r2SCAN meta-GGA run on (001)-oriented VW2 surface in No. 139, film thickness 18.5 Å finished: density of states within about 0.2 eV of the Fermi level = 0.900 states/eV per atom
r2SCAN meta-GGA run on ZrIr4Sn6 in No. 121 finished: lattice constant a = 6.945 Å, lattice constant c = 9.655 Å, density = 11.21 g/cm³, mean distance to the nearest neighbour = 2.637 Å, shortest distance between two atoms = 2.590 Å
r2SCAN+SOC run on ordered NbWS3.5Te0.5 in No. 8 finished: density of states within about 0.4 eV of the Fermi level = 0.458 states/eV per atom
HSE06 hybrid DFT run on Zr2NbCo4Ge4 in No. 44 finished: calculated band gap = 0.00 eV